Simulation summary

According to DFT (LDA), aluminum niobate (#216) has a calculated Eg (direct) of 5.093 eV.